Formula  Symmetry  Case  Theory  Remark  M$_{tot}$ per cell [μ_B]  Highest spin moment of any atom [μ_B]
Ba4SeTe3  Pmmm  neutral Ba vacancy (site 3 of 3), 32-atom cell  WC  doubtful: the moment doesn't fit the electron count, so bands are partly filled on this k-mesh  1.249  0.268